Calculated properties

When rhombohedral Al2PBi (space group R-3m, rhombohedral) is calculated with SevenNet-l3i5 (machine-learned potential), the elastic constant C44 is 24.07 GPa, the VRH Poisson's ratio is 0.336, the longitudinal sound velocity v_l (polycrystalline) is 4.183 km/s, the shear sound speed (polycrystalline) is 2.081 km/s and the Θ_D (elastic) is 250.4 K. When trigonal Al2NP (space group P3m1, trigonal) is calculated with LDA, the mean atomic volume is 14.7 Å^3/atom. When ZnCd3S4 (space group Cm) is calculated with GGA-PBE, the mean atomic volume is 24.9 Å^3/atom. When tetragonal Pb2CaTa3O9 (space group P4/mmm, tetragonal) (under biaxial strain of -0.5% in the (001) plane) is calculated with PET-MAD-S 1.6 (machine-learned potential), the E_strain is 0.829 meV atom⁻¹ and the mean in-plane stress (negative in compression) is -2.042 GPa. We ran GGA-PBEsol on Zr3Mo2AlN6 (space group P3m1) and found that its theoretical E_g is 0.00 eV. When CdSc2SnO6 (space group P-6m2) (on the lattice of CdIn2SnO6) is calculated with LDA, the density of states within about 0.2 eV of the Fermi energy is 0.082 states/eV per atom. We ran GGA-PBEsol on LuSi2NbO8 (space group I-4m2) (-3% biaxial strain in the (001) plane) (remark: doubtful) and found that its E_strain is 26.75 meV atom⁻¹. When monoclinic Sc4InAlN6 (space group C2/m, monoclinic) (uniaxial strain ε = -1% along [001]) is calculated with r²SCAN, the mean atomic volume is 11.0 Å^3/atom.